DFT results

1. monoclinic ordered PbSe0.875Te0.125 in No. 12, +2% biaxial strain in the (100) plane: MACE-MPA-0 (machine-learned potential) strain energy per atom 4.451 meV per atom, mean in-plane stress (negative in compression) 1.145 GPa
2. In2GaAlP4 in P-4m2: SevenNet-l3i5 (machine-learned potential) wavenumber of the lowest-lying optical phonon at the Brillouin zone centre (negative if imaginary) 68.21 cm^-1